Computed values

According to PBEsol+SOC, Pt6NiBi (space group P4/mmm) has a N(E) within ~0.2 eV of EF of 1.296 states/eV per atom, a maximum local spin moment of 0.709 μB and a maximum absolute m_orb over all atomic sites of 0.044 μB.